Computed values

Compound, System, Theory, Result
H-terminated Ge(111) (one H per surface Ge atom), "band of the Ge-H stretch of GeH bonded to three Ge (5 modes per cell) at the reacting site before the step Ge-H* + Hf(NMe2)4 → Ge-Hf(NMe2)3* + HNMe2, cell covering 1.2 square nanometres", rev-vdW-DF2, mean length of the stretching bonds 1.560 Å
bare (111)-oriented Al, "band of the antisymmetric Si-C stretch of CH3 bonded to Si (mixed with the rock of CH3 bonded to Si; 2 modes per cell) at the reacting site before the step SiMe3* → SiMe2* + Me* (earlier: SiMe3(NMe2) dissociates at its bond to NMe2), cell covering 1.1 square nanometres", r²SCAN+rVV10, mean length of the stretching bonds 1.888 Å; Cartesian force constant between the bond's two atoms (along the bond) 13.1 eV/Å²; share of the named motion in the band 68 %